Calculated properties

Compound; System; Theory; Remark; Result
a free-standing (001) film of 3 cation layers cut from monoclinic (P21/c) ZrO2; bare; one-shot HSE06 on r2SCAN+rVV10 orbitals and geometries; "not checked against measurements; it may have no barrier to the lower form; only metastable"; "surface energy per unit area (mean of both faces) 1.68 J/m2; relative energy with the bulk monoclinic (P21/c) phase set to zero 936.5 meV per cation"
unsupported (-111) nanosheet comprising 5 cationic layers of m-Hf0.5Zr0.5O2 (P21/c); alternating Hf and Zr planes, 1 O per surface per 44 Å² cell replaced by 2 Cl each; one-shot HSE06 on r2SCAN+rVV10 orbitals and geometries; not checked against measurements; "surface energy per unit area (mean of both faces, relative to the crystal and free HCl and H2O at 0 K) 0.41 J/m2; E_rel w.r.t. bulk monoclinic P21/c, HCl(g) and H2O(g) at 0 K 113.7 meV per cation; oxygen-to-chlorine substitution energy of the bare film per O replaced by 2 Cl (reactant HCl, byproduct H2O, negative if favorable) -1.833 eV; ionisation potential shift relative to the clean slab (measured from the bulk valence band maximum, averaged over the two faces) 0.84 eV"
unsupported (-111) nanosheet comprising 5 cationic layers of m-HfO2 (P21/c); 2×1 in-plane supercell, unpassivated; r2SCAN+rVV10; not checked against measurements; "surface energy per unit area (mean of both faces) 1.50 J/m2; relative energy with the bulk monoclinic (P21/c) phase set to zero 409.2 meV per cation; abs(E_vac(top face) − E_vac(bottom face)) 0.00 eV"
free-standing TiO2(001) thin film (rutile, P42/mnm, 7 cation layers); no adsorbates; one-shot HSE06 on r2SCAN+rVV10 orbitals and geometries; not checked against measurements; surface energy per unit area (mean of both faces) 1.57 J/m2